formula & symmetry & functional & colour CIELAB (L*) & colour CIELAB (a*) & colour CIELAB (b*) & colour CIELAB (C*) \\
\hline
Ti₂Ir₃Pt₃ & Pmmm & r2SCAN meta-GGA & 84 & 0.00 & -1 & 1 \\
PrSn₂ & Cmmm & r2SCAN meta-GGA & 78 & 2 & 3 & 3 \\
MnCrN₂ & P6₃/mmc & r2SCAN meta-GGA & 72 & 1 & -1 & 1 \\
LaScAu & P4/nmm & r2SCAN meta-GGA & 81 & -5 & 10 & 11 \\